{"formula": "amorphous InGaZnO4 cooled from the melt at 3 K/ps", "case": "In atom (with a share of the trapped electrons; neighbours O at 2.15, 2.17, 2.17, 2.21 and 2.38 Å; nearest metal Ga at 2.53 Å; 4.04 Å from the defect) at interstitial H (charge -1; as a hydroxyl; nearest metals Ga at 2.4 Å, Ga at 2.4 Å, Zn at 2.5 Å, In at 3.1 Å and In at 3.2 Å)", "xc": "LAK ΔSCF on r2SCAN geometries", "remark": "not checked against measurements; a learned potential made the glass; metals trap two of the electrons, and in HSE06 such forms are almost never as stable as charge +1; includes a lasting rearrangement of the glass; without the cell's charged background, about 0.2 eV higher per unit of positive charge", "In 3d core-level shift (CLS) from the mean In binding energy in the pristine film [eV]": -0.61}